Calculated properties

crystal, system, method, remark, result
O vacancy with 2 N in place of 2 O beside it near the interface of amorphous Al₂O₃ on amorphous InGaZn₄O₇, 0.1 angstroms inside the Al₂O₃ (amorphous) from interface 1, hybrid DFT (HSE06), one site in one model; a nearby site is lower; a lower state of another sort isn't counted; a lower structure may be missing; the defect moves or rebonds away from this site; includes a wider rearrangement of the stack; not checked against measurements, passivation reaction energy (negative if exothermic) exchanging atoms with N2 molecules and O2 molecules (Fermi level at mid-gap of amorphous InGaZn4O7) 6.18 eV
O vacancy with 2 N in place of 2 O beside it near the interface of amorphous HfO₂ on amorphous InGa₃Zn₂O₈, 0.2 angstroms inside the HfO₂ (amorphous) from interface 1, HISS, one site in one model; includes a wider rearrangement of the stack; a lower structure may be missing; the defect moves or rebonds away from this site; not checked against measurements, passivation reaction energy (negative if exothermic) exchanging atoms with N2 molecules and O2 molecules (Fermi level at mid-gap of amorphous InGa3Zn2O8) 7.51 eV
O vacancy with 2 N in place of 2 O beside it near the interface of amorphous Al₂O₃ on amorphous InGaZnO₄, 6.4 angstroms inside the InGaZnO₄ (amorphous) from interface 1, hybrid DFT (HSE06), one site in one model; the defect moves or rebonds away from this site; a lower structure may be missing; includes a wider rearrangement of the stack; an unsure charge correction; not checked against measurements, passivation reaction energy (negative if exothermic) exchanging atoms with N2 molecules and O2 molecules (Fermi level at mid-gap of amorphous InGaZnO4) 6.72 eV
O vacancy with 2 N in place of 2 O beside it near the interface of amorphous Al₂O₃ on amorphous InGa₃Zn₂O₈, 0.3 angstroms inside the InGa₃Zn₂O₈ (amorphous) from interface 1, hybrid DFT (HSE06), one site in one model; includes a wider rearrangement of the stack; a lower structure may be missing; the defect moves or rebonds away from this site; not checked against measurements, passivation reaction energy (negative if exothermic) exchanging atoms with N2 molecules and O2 molecules (Fermi level at mid-gap of amorphous InGa3Zn2O8) 7.81 eV
an O vacancy with 2 N in place of 2 O beside it near the interface of amorphous SiO2 on amorphous InGaZnO4 (model 2), 0.4 Å into the amorphous SiO2 from interface 1, hybrid DFT (HSE06), one site in one model; includes a wider rearrangement of the stack; not checked against measurements, passivation reaction energy (negative if exothermic) exchanging atoms with N2 molecules and O2 molecules (Fermi level at mid-gap of amorphous InGaZnO4) 7.71 eV
an O vacancy with 2 N in place of 2 O beside it near the interface of amorphous HfO2 on amorphous InGaZn4O7, 0.6 Å into the amorphous InGaZn4O7 from interface 1, hybrid DFT (HSE06), one site in one model; a nearby site is lower; a lower state of another sort isn't counted; includes a wider rearrangement of the stack; a lower structure may be missing; the defect moves or rebonds away from this site; not checked against measurements, passivation reaction energy (negative if exothermic) exchanging atoms with N2 molecules and O2 molecules (Fermi level at mid-gap of amorphous InGaZn4O7) 6.51 eV
O vacancy with 2 N in place of 2 O beside it near the interface of amorphous HfO₂ on amorphous In₂O₃, 0.0 angstroms inside the HfO₂ (amorphous) from interface 1, hybrid DFT (HSE06), one site in one model; a lower structure may be missing; includes a wider rearrangement of the stack; an unsure charge correction; not checked against measurements, passivation reaction energy (negative if exothermic) exchanging atoms with N2 molecules and O2 molecules (Fermi level at mid-gap of amorphous In2O3) 5.72 eV